First-principles data

* Si on the Ti sublattice at the Σ5 symmetric tilt grain boundary with (310) boundary plane and [001] tilt axis in rock-salt TiN, solute at the most compressed Ti site of the GB, 1 atom per 0.57 nm²: DFT (r2SCAN) (remark: not checked against measurements) segregation energy from a substitutional site in bulk TiN (negative if bound) -0.23 eV